DFT results

Q: What does HSE06+BSE give for ZnSiN2 (I-42d) (+0.5% biaxial strain in the (001) plane)?
A: The refractive index n at 589 nm with electron-hole interaction is 2.339.
In the lab, ZnSiN2 (Pna21) shows a refractive index of 2.179 (film, at 676.4 nm, in the basal plane, TE min guided mode, assumed to be n_x).

Task: estimate the PBEsol result for In3GaP3As (Cm) (+2.4% biaxial strain in the (001) plane, other dimensions held).
Answer: E(ε) − E(0) 12.99 meV per atom and average in-plane stress (tensile positive) 3.328 GPa

Q: What does HSE06 give for Sc3GaAlN5 (R3m)?
A: The average volume per atom is 13.0 Å3/atom.

Q: What does LDA give for t-ZrO2?
A: The calculated minimum direct band gap is 3.899 eV.
Experimentally, ZrO2 (tetragonal, P42/nmc) has a smallest direct gap of 5.87 eV (film, nanostructure, 5 nm layers in Al2O3 nanolaminate, Al2O3 absorption subtracted, optical transmission and reflection).